DFT results

We ran DFT-r2SCAN on the tetragonal NbO4Y(101) surface (film thickness 9.3 Å) and found that its specific surface energy is 1.22 J/m².